Calculated properties

Task: estimate the r2SCAN meta-GGA result for CaFeRuGe$_{2}$ in I$\bar{4}$m2.
Answer: plasma frequency 3.51 eV, √⟨v_F²⟩ 4.65 ×10⁵ m/s, bulk resistivity × electron mean free path 19.7 ×10⁻¹⁶ Ω m², smallest principal plasma frequency 3.41 eV, plasma frequency along the direction where it is highest 3.56 eV and ρλ product along the best axis 17.9 ×10⁻¹⁶ Ω m²

Q: What does r2SCAN+rVV10 give for Cs$_{2}$Ge$_{3}$Br$_{8}$ in C2/m?
A: The volume per atom is 36.9 Å³ per atom.